Computed values

crystal  symmetry  system  functional  remark  conduction band minimum below the vacuum level [eV]
PtSSe  Cm, #8  2D sheet, 2 layers  HSE06+D3  doubtful  4.6
InAsS3  -  neutral S vacancy (next to 1 As and 2 In) in a sheet, 20-atom cell  DFT-LDA  doubtful  4.7
MgPb3S4  R-3m  (10-10) surface, 5.8 Å film  DFT-LDA  -  4.6
CuLi5O4  -  thin (100)-oriented layer, about 10 Å thick (on the ordered crystal's own axes)  DFT (PBEsol)  -  3.2
Sn4GeS5Se5  Cm, #8  2D sheet, 1 layer  PBEsol+D3(BJ)  doubtful  5.5
indium orthotantalate  C2/m, #12  (001) slab, 13.2 Å film  DFT (PBEsol)  -  6.0
BiAuBaSe3  P2_1/m, #11  (010) slab, 8.5 Å film  SCAN+rVV10  doubtful: the cells may differ in a second way, such as a distortion that only some of them made, so their differences needn't come from the stated change  4.4
CrAsTe  P2_13, #198  (001) slab, 6.3 Å film  HISS  doubtful: the k-points may have missed a band edge, or a crossing of bands  4.6